First-principles data

O interstitial near the amorphous Al₂O₃/amorphous SiO₂ interface, distance to interface 1 = 2.7 Å, in a-Al₂O₃, local coordination 1 Al + 1 Si at q = 0, 3 Al at q = -2
functional: HISS
remark: one site in one model; a metastable level in HSE06; the defect moves or rebonds away from this site; its depth differs with its charge; the same calculation in HSE06 missed its lab check
trap energy ET − EV for the 0/-1 transition, with respect to the a-Al₂O₃ valence band: 2.67 eV